Simulation summary

## aluminum niobate (AlNbO4) [P2_12_12], (010) face, 7.4 Å thick
DFT (PBEsol) results
computed bandgap energy: 2.33 eV

## Nb5WMn4 [P4/mmm], (110) surface, 8.7 Å film
HSE06 hybrid DFT results
computed bandgap energy: 0.00 eV

## YScCu2O2TeSe [Imm2]
MS0 results
computed bandgap energy: 1.13 eV

## LaPd2Rh2Hg [Imm2]
HSE06 hybrid DFT results
computed bandgap energy: 0.00 eV

## MgLa3Pt2AuIn2(010) slab [Amm2], 13.2 Å thick
HSE06 hybrid DFT results
computed bandgap energy: 0.00 eV

## CdSiN2(010) slab [Pna2_1], 10.0 Å thick
r2SCAN+SOC results
computed bandgap energy: 1.81 eV

## gallium monoxide (GaO) [Immm], (010) face, 7.9 Å thick
PBEsol+D3 results
computed bandgap energy: 2.01 eV

## Ta2Ru(001) slab [I4/mmm], 19.3 Å thick
HISS+SOC results
computed bandgap energy: 0.00 eV

## CsInBr3(010) slab [P-1], 15.0 Å thick
TPSS results
computed bandgap energy: 2.97 eV

## Mg2Zn8Se8TeS [C2]
TASK results
computed bandgap energy: 3.01 eV

## TaNbC2 [I41/amd], (001) surface, 11.1 Å film
PBEsol+SOC results
computed bandgap energy: 0.00 eV

## In4GeS3 [Pmmn]
HSE06 hybrid DFT results
computed bandgap energy: 0.00 eV